monoclinic CoLa8Ni2Ru (P2/m, No. 10)
functional: r²SCAN
Bader partial charge averaged over La sites: 0.91 e
Bader partial charge averaged over Co sites: -1.76 e
Bader partial charge averaged over Ni sites: -1.74 e
Bader partial charge averaged over Ru sites: -2.05 e

Zr5Mn4Zn (P4/mmm)
functional: r²SCAN
Bader partial charge averaged over Zr sites: 0.82 e
Bader partial charge averaged over Mn sites: -0.75 e
Bader partial charge averaged over Zn sites: -1.09 e

orthorhombic silicon dioxide (Cmce, No. 64)
functional: r²SCAN
Bader partial charge averaged over Si sites: 3.38 e
Bader partial charge averaged over O sites: -1.69 e

orthorhombic Pd2SiSm (Pnma, No. 62)
functional: r²SCAN
Bader partial charge averaged over Sm sites: 1.61 e
Bader partial charge averaged over Pd sites: -0.81 e
Bader partial charge averaged over Si sites: 0.02 e

monoclinic As6Cd2La3 (C2/m, No. 12)
functional: r²SCAN
Bader partial charge averaged over La sites: 1.63 e
Bader partial charge averaged over Cd sites: 0.42 e
Bader partial charge averaged over As sites: -0.96 e

Cu3Mo2O8(OH)2 (P-1)
functional: r2SCAN+U
Bader partial charge averaged over Cu sites: 1.33 e
Bader partial charge averaged over Mo sites: 2.77 e
Bader partial charge averaged over O sites: -1.07 e
Bader partial charge averaged over H sites: 0.62 e

orthorhombic PdPt3Zn7 (Cmcm, No. 63)
functional: r²SCAN
Bader partial charge averaged over Pd sites: -0.49 e
Bader partial charge averaged over Pt sites: -0.89 e
Bader partial charge averaged over Zn sites: 0.45 e

Sc4Ru2RhIn (R-3m)
functional: r²SCAN
Bader partial charge averaged over Sc sites: 1.50 e
Bader partial charge averaged over Ru sites: -1.73 e
Bader partial charge averaged over Rh sites: -1.68 e
Bader partial charge averaged over In sites: -0.87 e

monoclinic PuRb3Te6Y2 (C2/m, No. 12)
functional: r2SCAN+rVV10
Bader partial charge averaged over Rb sites: 0.78 e
Bader partial charge averaged over Y sites: 1.89 e
Bader partial charge averaged over Pu sites: 1.63 e
Bader partial charge averaged over Te sites: -1.29 e

calcium sulfate hemihydrate (Ca2(SO4)2·H2O) (C2, No. 5)
functional: r²SCAN
Bader partial charge averaged over Ca sites: 1.70 e
Bader partial charge averaged over H sites: 0.62 e
Bader partial charge averaged over S sites: 4.09 e
Bader partial charge averaged over O sites: -1.42 e

cubic Co2Mg3Mn (Fd-3m, No. 227)
functional: r²SCAN
Bader partial charge averaged over Mg sites: 1.39 e
Bader partial charge averaged over Mn sites: -0.28 e
Bader partial charge averaged over Co sites: -1.95 e

tetragonal C8H24FeN2Se10Sn4 (I-4, No. 82)
functional: r2SCAN+rVV10
Bader partial charge averaged over N sites: -1.06 e
Bader partial charge averaged over H sites: 0.08 e
Bader partial charge averaged over Fe sites: 0.97 e
Bader partial charge averaged over Sn sites: 1.25 e
Bader partial charge averaged over C sites: 0.23 e
Bader partial charge averaged over Se sites: -0.75 e

monoclinic Ag2CuSr6 (C2/m, No. 12)
functional: r²SCAN
Bader partial charge averaged over Sr sites: 0.99 e
Bader partial charge averaged over Cu sites: -1.87 e
Bader partial charge averaged over Ag sites: -2.02 e

triclinic AmLaLiO6Sb (P-1, No. 2)
functional: r²SCAN
Bader partial charge averaged over Li sites: 0.91 e
Bader partial charge averaged over La sites: 2.17 e
Bader partial charge averaged over Am sites: 2.11 e
Bader partial charge averaged over Sb sites: 3.00 e
Bader partial charge averaged over O sites: -1.37 e

orthorhombic As2CaHgSr (Cmc21, No. 36)
functional: r2SCAN+rVV10
Bader partial charge averaged over Sr sites: 1.44 e
Bader partial charge averaged over Ca sites: 1.41 e
Bader partial charge averaged over Hg sites: -0.23 e
Bader partial charge averaged over As sites: -1.31 e

KCrF3 (C2/m)
functional: r2SCAN+U
Bader partial charge averaged over K sites: 0.90 e
Bader partial charge averaged over Cr sites: 1.59 e
Bader partial charge averaged over F sites: -0.83 e

tetragonal Al4AuCa2Zn3 (P-4m2, No. 115)
functional: r²SCAN
Bader partial charge averaged over Ca sites: 1.38 e
Bader partial charge averaged over Au sites: -2.15 e
Bader partial charge averaged over Zn sites: -1.37 e
Bader partial charge averaged over Al sites: 0.88 e

CoNb3Te8 (P-6m2)
functional: r2SCAN+rVV10
Bader partial charge averaged over Co sites: 0.11 e
Bader partial charge averaged over Nb sites: 1.20 e
Bader partial charge averaged over Te sites: -0.46 e

tetragonal ordered Y2Ge0.5Si0.5S (I-4m2, No. 119)
functional: r²SCAN
Bader partial charge averaged over Y sites: 1.77 e
Bader partial charge averaged over Ge sites: -1.98 e
Bader partial charge averaged over Si sites: -2.01 e
Bader partial charge averaged over S sites: -1.54 e

tetragonal Mo5W4 (I4/mmm, No. 139)
functional: r²SCAN
Bader partial charge averaged over W sites: -0.08 e
Bader partial charge averaged over Mo sites: 0.07 e

monoclinic Br4InK2Na (P2/m, No. 10)
functional: r2SCAN+rVV10
Bader partial charge averaged over K sites: 0.83 e
Bader partial charge averaged over Na sites: 0.89 e
Bader partial charge averaged over In sites: 0.70 e
Bader partial charge averaged over Br sites: -0.82 e

monoclinic C14H12Br2O6Zn (C2/c, No. 15)
functional: r2SCAN+rVV10
Bader partial charge averaged over Zn sites: 1.41 e
Bader partial charge averaged over H sites: 0.28 e
Bader partial charge averaged over C sites: 0.22 e
Bader partial charge averaged over O sites: -1.27 e
Bader partial charge averaged over Br sites: -0.08 e

orthorhombic sodium rhodanide (Pnma, No. 62)
functional: r²SCAN
Bader partial charge averaged over Na sites: 0.88 e
Bader partial charge averaged over C sites: 0.54 e
Bader partial charge averaged over N sites: -1.50 e
Bader partial charge averaged over S sites: 0.07 e

TiVMo4 (P4/mmm)
functional: r²SCAN
Bader partial charge averaged over Ti sites: 1.13 e
Bader partial charge averaged over V sites: 0.68 e
Bader partial charge averaged over Mo sites: -0.45 e